Computed values

At the r2SCAN with a full core hole level, an O atom (neighbours Ga at 1.85 Å (which has 4 O), Zn at 1.93 Å (4 O), In at 2.17 Å (6 O); 3.27 Å from the defect) at an O vacancy (charge 0; the missing O was bonded to 1 Ga and 2 Zn; nearest metals Ga at 1.6 Å, Zn at 1.7 Å, Zn at 2.1 Å, Zn at 2.9 Å and Ga at 3.0 Å) in a-InGaZnO<sub>4</sub> at a low density of 5.24 g/cm³ (remark: such values missed their lab check; a learned potential made the glass; includes a lasting rearrangement of the glass) shows a chemical shift of the O K absorption edge onset vs. the same atom with the defect absent of 0.41 eV and an E<sub>centroid</sub>(with defect) − E<sub>centroid</sub>(without defect) for the same atom's O K-edge absorption of 0.13 eV.